Sn2Pd4YMg (space group R-3m, #166) was studied in PBEsol, where its formation energy equals -0.78 eV/atom.
Bi substituting for S in a sheet of TiS2 (1 in 24) was studied in MS1 (remark: doubtful), where its work function equals 4.96 eV.